DFT results

We ran r²SCAN on SrPd<sub>4</sub>Al<sub>6</sub> (P-6m2, #187) and found that its luminous transmittance of a 10 nm thick film is 33 %, its hyperbolic bandwidth is 0.00 eV and its mean interband ε″ (800–2500 nm) is 54.
We ran r²SCAN on Sr<sub>5</sub>Au<sub>4</sub>Sn (P4/mmm, #123) and found that its luminous transmittance of a 10 nm thick film is 57 %, its hyperbolic bandwidth is 0.00 eV and its mean interband ε″ (800–2500 nm) is 19.
When Sr2BiO4 (Pbam) is calculated with r²SCAN, the luminous transmittance of a 10 nm thick film is 87 %, the hyperbolic bandwidth is 0.47 eV and the mean interband ε″ (800–2500 nm) is 0.00.
When TiIrO<sub>4</sub> (Cmmm, #65) is calculated with r²SCAN, the luminous transmittance of a 10 nm thick film is 56 %, the hyperbolic bandwidth is 0.07 eV and the mean interband ε″ (800–2500 nm) is 4.5.
We ran r²SCAN on Cs<sub>3</sub>NaPb<sub>2</sub>F<sub>9</sub> (P-3m1, #164) and found that its luminous transmittance of a 10 nm thick film is 98 %, its hyperbolic bandwidth is 0.42 eV and its mean interband ε″ (800–2500 nm) is 1.2.
When Ti<sub>5</sub>NbN<sub>6</sub> (C2/m, #12) is calculated with r²SCAN, the luminous transmittance of a 10 nm thick film is 63 %, the hyperbolic bandwidth is 0.00 eV and the mean interband ε″ (800–2500 nm) is 22.
When BaCu<sub>6</sub>P<sub>4</sub> (I4/mmm, #139) is calculated with r²SCAN, the luminous transmittance of a 10 nm thick film is 81 %, the hyperbolic bandwidth is 0.00 eV and the mean interband ε″ (800–2500 nm) is 28.
When YPt<sub>2</sub>Cu (P4/mmm, #123) is calculated with r²SCAN, the luminous transmittance of a 10 nm thick film is 16 %, the hyperbolic bandwidth is 0.00 eV and the mean interband ε″ (800–2500 nm) is 23.
When LaC<sub>2</sub> (C2/c, #15) is calculated with r²SCAN, the luminous transmittance of a 10 nm thick film is 79 %, the hyperbolic bandwidth is 0.00 eV and the mean interband ε″ (800–2500 nm) is 12.
We ran r²SCAN on Mg<sub>2</sub>ScHf<sub>3</sub>N<sub>6</sub> (C2/m, #12) and found that its luminous transmittance of a 10 nm thick film is 93 %, its hyperbolic bandwidth is 0.00 eV and its mean interband ε″ (800–2500 nm) is 0.68.
When CsPt<sub>2</sub>B<sub>2</sub> (C2/m, #12) is calculated with r²SCAN, the luminous transmittance of a 10 nm thick film is 80 %, the hyperbolic bandwidth is 1.00 eV and the mean interband ε″ (800–2500 nm) is 0.09.
When Fr2Rb2CuO2 (C2/m) is calculated with r2SCAN+rVV10, the luminous transmittance of a 10 nm thick film is 91 %, the hyperbolic bandwidth is 0.58 eV and the mean interband ε″ (800–2500 nm) is 2.9.